## Zn<sub>4</sub>Cu<sub>2</sub>Li<sub>3</sub> (01-11) (space group P-3m1, No. 164)
r²SCAN results
work function: 3.04 eV

## GaPr<sub>4</sub>La<sub>2</sub>Li<sub>2</sub> (space group I4/mmm, No. 139)
PBEsol results
frequency of the lowest Γ-point optical mode: 29 cm-1
highest Γ-point phonon frequency without LO–TO splitting: 291 cm-1
La vibrational wavenumber (in phase with its own images): 53 cm-1

## SnGeSi4 (space group P-3m1), temperature: 300
HSE06 results
HSE06 κ<sub>ph</sub>(300 K) along the crystallographic c axis from the Peierls–Boltzmann equation: 15.71 W/(m·K)

## vanadium pentoxide (space group Cc, No. 9)
r2SCAN+rVV10 results
ΔH<sub>f</sub>: -2.48 eV per atom
measured: V2O5 (Pmmn): formation enthalpy -373 kcal/mol (298 K)

## KBF<sub>4</sub>Xe<sub>2</sub> (space group I-4, No. 82)
r2SCAN+rVV10 results
V/N: 28.9 A^3/atom

## beryllium selenate (space group C222<sub>1</sub>, No. 20)
r2SCAN+rVV10 results
compression modulus: 34 GPa

## Li<sub>2</sub>GeSe<sub>2</sub> (space group P2<sub>1</sub>/m, No. 11)
r2SCAN+rVV10 results
V/N: 23.2 A^3/atom

## ScS<sub>2</sub> (space group C2/m, No. 12), temperature: 300
r²SCAN results
lattice thermal conductivity along the most conductive direction at 300 K (BTE, r2SCAN): 10.15 W/(m·K)
isotropic average of the lattice thermal conductivity tensor at 300 K without isotopic disorder (phonon Boltzmann equation, r2SCAN meta-GGA): 7.85 W/(m·K)
4ph scattering rate Γ<sub>4ph</sub> normalised by the total rate for heat-carrying modes at 300 K (BTE with r2SCAN force constants): 9.3 %
MFP below which phonons contribute 50% of κ<sub>lat</sub> at 300 K (r²SCAN, BTE): 29.1 nm
κ<sub>lat</sub> along the a axis at 300 K from the phonon Boltzmann equation in r2SCAN: 3.73 W/(m·K)
r2SCAN lattice thermal conductivity κ<sub>L</sub> in the b direction at 300 K from the phonon Boltzmann equation: 10.15 W/(m·K)

## Ti<sub>4</sub>B<sub>4</sub>CN (space group R-3m, No. 166)
r²SCAN results
net magnetization: 0.00 Bohr magnetons per atom

## CuLa<sub>2</sub>Si<sub>3</sub> (space group P-6m2, No. 187), spin-orbit: if heavy
r2SCAN with the coupling to phonons results
Sommerfeld coefficient γ (r2SCAN, SOC-corrected where applicable): 9.30 mJ/(mol K²)

## Hf3TaC2N2 (space group R-3m), (01-15) surface
r²SCAN results
surface formation energy: 2.15 J/m²

## SnBrF (space group Pnma, No. 62)
r²SCAN results
high-frequency dielectric constant: 4.05
frequency of the lowest Γ-point optical mode: -28 cm-1
highest optical phonon frequency for q → 0 including the nonanalytic term: 376 cm-1

## Ni2SbTe2 (space group P63/mmc), (0001) surface, no spin
r²SCAN results
surface formation energy: 0.07 J/m²

## KNa2PO4 (space group Pna21)
r²SCAN results
ΔH<sub>f</sub>: -2.38 eV per atom

## tantalum carbide (space group P6<sub>3</sub>/mmc, No. 194)
r2SCAN+rVV10 results
modulus of elasticity in shear: 226 GPa
Young's modulus (Y): 556 GPa
measured: TaC (B1, Fm-3m): shear modulus 220 GPa (300 K); TaC (Fm-3m): Young's modulus 560 GPa

## W<sub>2</sub>BaCs<sub>2</sub>O<sub>8</sub> (space group R-3m, No. 166)
r²SCAN results
mass density: 5.75 g/cm3
decomposition energy (negative if stable): 6 meV atom⁻¹
cohesive energy of the solid: 5.84 eV per atom

## Pd<sub>3</sub>Te<sub>4</sub> (space group Fd-3m, No. 227), non-spin-polarized
r²SCAN results
mass density: 7.75 g/cm3
cohesive energy of the solid: 3.39 eV per atom
DOS at E<sub>F</sub>: 0.60 per eV per atom

## MoTi<sub>23</sub>N<sub>25</sub>Br<sub>12</sub>F<sub>11</sub> (space group Pmm2, No. 25)
r2SCAN+rVV10 results
net magnetization: 0.00 Bohr magnetons per atom

## Mg2HgZn2Se5 (space group I-4m2), temperature: 300
Boltzmann equation in the hybrid HSE06 results
average κ<sub>L</sub> at 300 K (HSE06, BTE): 3.47 W/(m·K)
lattice thermal conductivity along the least conductive direction at 300 K (BTE, HSE06): 1.97 W/(m·K)
highest-to-lowest directional ratio of lattice thermal conductivity κ<sub>l</sub> at 300 K obtained by solving the BTE with HSE06: 2.15
mean relative phonon linewidth at 300 K (BTE, HSE06): 2.08 %
proportion of lattice thermal conductivity due to interband phonon tunnelling at 300 K (Boltzmann transport, HSE06): 3.21 %

## zinc-blende MgSe (space group F-43m)
Boltzmann equation in r2SCAN+rVV10 results
fraction of the phonon thermal conductivity carried by interband tunneling at 300 K (r2SCAN BTE): 0.69 %
lattice thermal conductivity anisotropy ratio κ<sub>max</sub>/κ<sub>min</sub> at 300 K (BTE, r2SCAN): 1.00
minimum principal component of κ<sub>ph</sub>(300 K) from the BTE at the r²SCAN level: 25.40 W/(m·K)
mean phonon Γ/ω (r2SCAN+vdW, 300 K): 0.7 %
average lattice thermal conductivity at 300 K from the Boltzmann transport equation with r2SCAN: 25.40 W/(m·K)

## RuO2 (space group P42/mnm)
r2SCAN, with independent particles results
imaginary refractive index k of the film at 365 nm: 1.26
Re(ñ) of the film at 365 nm: 2.57

## Zn(OH)2·H2O (space group P31c)
r²SCAN results
ΔH<sub>f</sub>: -1.15 eV per atom

## arsenic trisulfide (space group P6<sub>3</sub>, No. 173)
r2SCAN+rVV10 results
modulus of elasticity in shear: 11 GPa
Young's modulus (Y): 27 GPa
measured: As2S3 (amorphous): shear modulus 6 GPa; As2S3 (amorphous, glass): Young's modulus 15.8 GPa

## sodium orthotantalate (space group P2/c, No. 13)
HSE06 results
theoretical min. direct gap: 6.36 eV